Calculated properties

DFT (r2SCAN) predicts that rubidium bromate in R3m has a position of the strongest infrared absorption band of 770 cm^-1, a maximum IR mode intensity of 1058 km/mol, a combined IR intensity of all vibrational modes of 1443 km/mol and a highest longitudinal-optic (LO) polar mode frequency of 836 cm^-1.

r²SCAN+rVV10 gives half-Heusler CePtBi (at 600 K) a cubic-to-harmonic force ratio in percent at classical thermal displacements of 23, a % of heat-carrying phonon scattering from 4ph processes of 19 and a wave-like tunneling share of κ_L in percent of 4.